First-principles data

crystal; symmetry; system; theory; result
LaPt4Pd intermetallic; No. 187; -; SG4; N(E) within ~0.4 eV of E_F 0.682 states/eV per atom
hafnium oxide Hf4O; No. 221; neutral oxygen vacancy defect, 40-atom cell; r²SCAN; "avg. 1NN radial relaxation around the defect (+ outward, − inward) -0.025 Å; maximum host-atom displacement 0.025 Å"